Calculated properties

With MACE-MPA-0 (machine-learned potential), we obtain for Mg₂CdZnTe₄ [Cm, No. 8] a volume of 34.0 Å³/atom.

Calculations on gamma''-NbNi₃ [I4/mmm, No. 139] with SCAN yield a density of states within about 0.2 eV of the Fermi level of 0.394 states/eV per atom and a mean Fermi velocity of 4.223 10⁵ m/s.